Simulation summary

Within r2SCAN meta-GGA, Mg2PdZn5 in #139 is found to have a volume of 15.2 Å³ per atom.
Within r2SCAN meta-GGA, Ce2Rh6H in #225 is found to have an average Ce Bader charge of 1.39 e, an average Rh Bader charge of -0.45 e and an average H Bader charge of -0.11 e.
Within r2SCAN meta-GGA, KUO3Br in #63 is found to have a volume of 21.6 Å³ per atom.
Within r2SCAN meta-GGA, ReN2 in #14 is found to have a nearest-neighbour spacing d(N–N) of 1.38 Å and a NN Re–N separation of 2.04 Å.
Ra2YbTaO6 in Fm-3m was studied in r2SCAN meta-GGA, where its mean Bader atomic volume of radium equals 25.0 Å^3, its mean Bader atomic volume of ytterbium equals 11.9 Å^3, its mean Bader atomic volume of tantalum equals 9.0 Å^3 and its mean Bader atomic volume of oxygen equals 13.6 Å^3.
Ti2NbIr5 in #55 was studied in r2SCAN meta-GGA, where its imaginary part of the interband dielectric function at 3 eV equals 32 and its imaginary part of the interband dielectric function at 5 eV equals 12.
Within r²SCAN+rVV10, Tl2BaCaCl6 in P21/c is found to have a volume of 31.1 Å³ per atom.
NaRa3RuO6 in R-3c was studied in r2SCAN meta-GGA, where its calculated energy gap equals 1.64 eV.
Within r2SCAN meta-GGA, Sc2Pd9Pt in P4/mmm is found to have a scandium electric field gradient (Vzz) of -0.19 ×10²¹ V/m², a Sc quadrupolar asymmetry parameter ηQ of 0.00, a magnitude of e²qQ/h at the Sc site of 1.04 MHz and a highest ν_NQR(Sc) of 0.222 MHz.
Within HSE06 hybrid DFT, Ca6VN5 in #193 is found to have a calculated direct band gap of 2.06 eV and a calculated Eg (with SOC) of 2.06 eV.
Within r2SCAN meta-GGA, SrIn4 in #12 is found to have an imaginary part of the interband dielectric function at 0.5 eV of 84, an imaginary part of the interband dielectric function at 0.75 eV of 53, an imaginary part of the interband dielectric function at 1 eV of 40, an imaginary part of the interband dielectric function at 1.25 eV of 35, an imaginary part of the interband dielectric function at 1.5 eV of 33 and an imaginary part of the interband dielectric function at 2 eV of 25.
BaYSe2 in R-3m was studied in r²SCAN+rVV10, where its D(EF) equals 0.39 per eV per atom.
Within r2SCAN meta-GGA, LaMnRuGe2 in #119 is found to have a bulk modulus of 109 GPa.
BaCa2Bi2O7 in #139 was studied in r2SCAN meta-GGA, where its barium electric field gradient (Vzz) equals -3.85 ×10²¹ V/m², its Ba quadrupolar asymmetry parameter ηQ equals 0.00, its magnitude of e²qQ/h at the Ba site equals 22.0 MHz, its highest ν_NQR(Ba) equals 11.0 MHz, its calcium electric field gradient (Vzz) equals 3.73 ×10²¹ V/m² and its Ca quadrupolar asymmetry parameter ηQ equals 0.00.
BaPdAuAl2 in P4/nmm was studied in r2SCAN meta-GGA, where its enthalpy of formation equals -0.69 eV/atom.
La3Ag3Ga8 in #71 was studied in r2SCAN meta-GGA, where its calculated energy gap equals 0.00 eV.
Within HSE06 hybrid DFT, RbTl2HCl4 in #42 is found to have a calculated energy gap of 3.52 eV.
Within r²SCAN+rVV10 shifted to the HSE06 gap, C4H5IN4O2 in P-1 is found to have a refractive index at 589 nm for light polarized at 30° to a of 1.58, an index of refraction at 589 nm for light polarized 55° from the c-axis of 1.96 and a refractive index at 589 nm in a direction 8° from the b axis of 2.12.
(NH4)2Mg(SO4)2·6H2O in P21/c was studied in r²SCAN+rVV10, where its electron effective mass at 6° from [10−1] equals 0.53 m_e, its electron effective mass at 21° from the normal to the bc plane equals 0.54 m_e and its me* along b equals 0.55 m_e.
Within r2SCAN meta-GGA, Tl2BaIrO6 in #31 is found to have a PDOS(EF) of thallium 6s orbitals per eV per atom of Tl of 0.064, a PDOS(EF) of thallium 6p orbitals per eV per atom of Tl of 0.060, a PDOS(EF) of barium 5d orbitals per eV per atom of Ba of 0.029, a PDOS(EF) of iridium 5d orbitals per eV per atom of Ir of 0.92 and a PDOS(EF) of oxygen 2p orbitals per eV per atom of O of 0.12.
Sc5MgAl6 in #71 was studied in r2SCAN meta-GGA, where its unscreened intraband plasma energy equals 2.90 eV, its smallest principal Drude plasma energy ħω_p equals 2.43 eV, its lowest plasmon energy ħω_pl equals 14.46 eV, its plasmonic quality factor −ε1/ε2 at 633 nm equals 0.02, its fraction of incident sunlight absorbed by an opaque specimen equals 42 % and its daylight transmittance of a 10 nm film equals 18 %.
Pd2HfSn in #59 was studied in r2SCAN meta-GGA, where its reflectance at 450 nm equals 47 %, its reflectance at 550 nm equals 47 %, its reflectance at 633 nm equals 51 % and its reflectance at 650 nm equals 51 %.
Within r2SCAN meta-GGA, HfMoCr in #74 is found to have an average Hf Bader charge of 1.30 e, an average Mo Bader charge of -1.04 e and an average Cr Bader charge of -0.26 e.
Within r²SCAN+U+rVV10, C4H12N2O6V2 in P21/c is found to have a magnitude of e²qQ/h at the V site of 4.68 MHz and a highest ν_NQR(V) of 0.985 MHz.